Simulation summary

B3LYP-D4/C-PCM gives the first reaction intermediate of Si-N bond breaking in the cluster Si(OH)F2-NHSiH3 (modelling silicon nitride) by aqueous H3PO4 and H3O⁺ (3 further explicit waters, etchant at 1 mol/L, its parts already together, associative path; at this point: adduct) a Si–N_LG distance (LG: leaving group) of 1.731 Å. ωB97X-D3(BJ) predicts that the transition state of the gas-phase ligand exchange Mo((CH3)3CN)2(N(CH3)2)2 + SiH2Cl2 → Mo((CH3)3CN)2(N(CH3)2)Cl + SiH2ClN(CH3)2 (singlet PES) has a length of the developing silicon–nitrogen bond of 1.91 Å and a Si–N Mayer bond order (forming bond) of 0.76. B3LYP-D4/C-PCM predicts that the first intermediate of Si-N bond cleavage by H2F3⁻ in the silicon nitride cluster model Si(NHSiH3)(NH2)2-NHSiH3 in aqueous solution (3 further explicit waters, etchant at 1 mol/L, associative path; at this point: adduct) has a Si–N_LG distance (LG: leaving group) of 1.736 Å, a length of the new Si-F bond of 1.736 Å and a ∠(new ligand–central atom–leaving group) of 91 °. B3LYP-D4/C-PCM gives the first intermediate of silicon nitride etching in water, modelled as hydrolysis of the Si-N bond of the cluster SiF3-N(SiH3)2 (no further explicit waters, etchant at 1 mol/L, associative path; at this point: adduct) a Si–N_LG distance (LG: leaving group) of 1.701 Å, a length of the new Si-O bond of 2.121 Å and a ∠(new ligand–central atom–leaving group) of 86 °. ωB97X-D3(BJ) gives the reactant complex of the gas-phase ligand exchange Cu(iPr-amd) + SiCl4 → CuCl + SiCl3N(C(CH3)(NCH(CH3)2))(CH(CH3)2) (singlet; iPr-amd: N,N'-diisopropylacetamidinate) a Si–N distance (bond formed in the reaction) of 4.19 Å and a bond order (Mayer) of the Si–N bond formed on going from reactants to products of 0.00. B3LYP-D4/C-PCM gives the SiF3-N(CH3)SiH3 cluster model of SiCN at the fourth transition state of its aqueous Si-N bond cleavage by OH⁻ (3 further explicit waters, etchant at 1 mol/L, associative path; at this point: Si-N breaks) a Si–N_LG distance (LG: leaving group) of 2.287 Å and an absolute value of the imaginary frequency of 158 cm⁻¹. ωB97X-D3(BJ) predicts that an intermediate of the gas-phase ligand exchange Co(Me-amd)2 + SiH2Cl2 → Co(Me-amd)Cl + SiH2ClN(C(CH3)(NCH3))(CH3) (quartet, with both the old and the new bonds; Me-amd: N,N'-dimethylacetamidinate) has a Si–N distance (bond formed in the reaction) of 1.89 Å and a bond order (Mayer) of the Si–N bond formed on going from reactants to products of 0.83.